DFT results

PBE0-D3(BJ) predicts that gaseous Zn(C2H5)Br has a r(Zn–Br) between the central atom and the ligand of 2.229 angstrom, a r(Zn–C) between the central atom and the ligand of 1.929 angstrom, a net atomic charge of the central Zn (IAO analysis) of 1.18 e and a QTAIM charge on the central Zn atom of 0.86 e.

ωB97X-D3(BJ) predicts that the product complex (PC) for the ligand exchange TiBr4(g) + Zn(C2H5)2(g) → Ti(C2H5)Br3(g) + Zn(C2H5)Br(g) (spin-zero state) has a r_Zn–Br (bond formed during the reaction) of 2.42 angstrom and a MBO(Zn–Br) for the bond formed during the reaction of 0.57.

ωB97X-D3(BJ) predicts that gaseous ZnBrI⁺ (doublet, cation of: bromoiodozinc) has a R_Zn–Br of 2.179 angstrom, a R_Zn–I of 2.544 angstrom and an angle Br-Zn-I of 180 degrees.

ωB97X-D3(BJ) predicts that gaseous ZnBrI (name: bromoiodozinc) has a R_Zn–Br of 2.225 angstrom, a R_Zn–I of 2.393 angstrom and an angle Br-Zn-I of 180 degrees.

ωB97X-D3(BJ) gives gaseous ZnBr⁻ (singlet, anion of: zinc monobromide) a R_Zn–Br of 2.671 angstrom.

ωB97X-D3(BJ) gives gaseous ZnBr⁺ (singlet, cation of: zinc monobromide) a R_Zn–Br of 2.183 angstrom.